Computed values

## the aqueous oxidation of the Ge-Ge bond of Ge(GeH3)3-GeH3 (a cluster model of germanium) by HO2⁻, 3 further explicit waters, etchant at 1 mol/L, an alternative to the lowest path found, one-step oxidation
r2SCAN-D4/SMD//B3LYP-D4 results
remark: this method missed its lab check; ωB97M-V's barriers for Ge and SiGe are far above those from measured etch rates
activation free energy at 25 °C (largest rise from the reactants or any earlier minimum): 76.2 kJ/mol

## Si–C cleavage reaction of Si(OH)3-CH2SiH3 (a cluster modeling SiC or SiCO) with HF in water, 4 further explicit waters, etchant at 1 mol/L, an alternative to the lowest path found, associative path
ωB97M-V/C-PCM//B3LYP-D4 results
remark: this method missed its lab check
activation free energy at 25 °C (largest rise from the reactants or any earlier minimum): 171.7 kJ/mol

## oxidation of the Ge–Si bond in the SiGe cluster model GeH2(SiH3)-SiH3 by ClO⁻ in water, 3 further explicit waters, etchant at 1 mol/L, one-step oxidation
r2SCAN-D4/SMD//B3LYP-D4 results
remark: this method missed its lab check; ωB97M-V's barriers for Ge and SiGe are far above those from measured etch rates
activation free energy at 25 °C (largest rise from the reactants or any earlier minimum): 31.3 kJ/mol
per-bond log10 TST rate (rate in s⁻¹) for 1 M etchant at T = 25 °C: 7.3

## aqueous cleavage of the Si-O bond of SiF3-OSO2OH (a cluster model of SiO2 in sulfuric acid) by H3PO4, 3 further explicit waters, etchant at 1 mol/L, an alternative to the lowest path found, associative path
r2SCAN-D4/SMD//B3LYP-D4 results
remark: this method missed its lab check
activation free energy at 25 °C (largest rise from the reactants or any earlier minimum): 32.2 kJ/mol

## reaction of aqueous OH⁻ with SiH2(SiH3)-Br (a cluster model of Si after halogen etching) that breaks the Si-Br bond, 3 further explicit waters, etchant at 1 mol/L, direct path with no adduct
ωB97M-V/C-PCM//B3LYP-D4 results
remark: this method missed its lab check; rough, as its top isn't a saddle
activation free energy at 25 °C (largest rise from the reactants or any earlier minimum): 35.9 kJ/mol
per-bond log10 TST rate (rate in s⁻¹) for 1 M etchant at T = 25 °C: 6.5

## the aqueous cleavage of the Si-N bond of Si(NH2)2F-NHSiH3 (a cluster model of silicon nitride) by H2O2 (keeping its O-O bond), 3 further explicit waters, etchant at 1 mol/L, an alternative to the lowest path found, associative path
ωB97M-V/SMD//B3LYP-D4 results
remark: this method missed its lab check; a structure keeps a stray imaginary mode; ωB97M-V's Si-N barriers are far below those from measured etch rates
activation free energy at 25 °C (largest rise from the reactants or any earlier minimum): 53.7 kJ/mol

## aqueous-phase Si–O bond scission in the SiO2 cluster model Si(OSiH3)2F-OSiH3 by HF in the presence of acetic acid, 3 further explicit waters, etchant at 1 mol/L, its parts already together, an alternative to the lowest path found, associative path
LC-ωPBE-D3(BJ)/SMD//B3LYP-D4 results
remark: this method missed its lab check
activation free energy at 25 °C (largest rise from the reactants or any earlier minimum): 54.3 kJ/mol

## aqueous cleavage of the Si-O bond of SiH2(OH)-OSiH3 (a cluster model of hydrogen silsesquioxane) by water (helped by H3PO4), 3 further explicit waters, etchant at 1 mol/L, an alternative to the lowest path found, direct path with no adduct
ωB97M-V/C-PCM//B3LYP-D4 results
remark: this method missed its lab check
activation free energy at 25 °C (largest rise from the reactants or any earlier minimum): 88.1 kJ/mol

## the aqueous cleavage of the Si-N bond of Si(NHSiH3)2F-NHSiH3 (a cluster model of silicon nitride) by HF with H3O⁺, 3 further explicit waters, etchant at 1 mol/L, its parts already together, associative path
PBE0-D3(BJ)/SMD//B3LYP-D4 results
remark: this method missed its lab check; ωB97M-V's Si-N barriers are far below those from measured etch rates
activation free energy at 25 °C (largest rise from the reactants or any earlier minimum): 38.7 kJ/mol
log10 of the Eyring rate constant per bond (s⁻¹) at 25 °C and 1 M preassociated etchant: 6.0

## H3O⁺-assisted hydrolysis of Si(CH3)2(OH)–CH3 (a cluster mimicking low-k organosilica) at the Si–C bond in water, 3 further explicit waters, etchant at 1 mol/L, dissociative path
LC-ωPBE-D3(BJ)/SMD//B3LYP-D4 results
remark: this method missed its lab check; probably too high, as the hydronium must stay beside the bond
activation free energy at 25 °C (largest rise from the reactants or any earlier minimum): 160.1 kJ/mol
per-bond log10 TST rate (rate in s⁻¹) for 1 M etchant at T = 25 °C: -15.3

## cleavage of the Al–Sb bond by HCl in water for the Al(OH)2(H2O)-SbH2 cluster model of AlSb, 3 further explicit waters, etchant at 1 mol/L, its parts already together, an alternative to the lowest path found, direct path with no adduct
r2SCAN-D4/SMD//B3LYP-D4 results
remark: this method missed its lab check; the metal has fewer neighbors than in many solids, so may react far more easily than its film; the metal may hold too few waters; ωB97M-V's barriers on metals are below measured ones
activation free energy at 25 °C (largest rise from the reactants or any earlier minimum): 44.7 kJ/mol

## reaction in which H3PO4 cleaves the Nb–N bond of NbO(OH)2-NHNbO(OH)2, a model fragment of an oxidised niobium nitride surface, in an aqueous medium, 3 further explicit waters, etchant at 1 mol/L, an alternative to the lowest path found, a path on which the metal first binds the new group
ωB97M-V/C-PCM//B3LYP-D4 results
remark: this method missed its lab check; the metal has fewer neighbors than in many solids, so may react far more easily than its film; the metal may hold too few waters; ωB97M-V's barriers on metals are below measured ones; forms with a further bridge, which can be much lower, were left out
activation free energy at 25 °C (largest rise from the reactants or any earlier minimum): 34.0 kJ/mol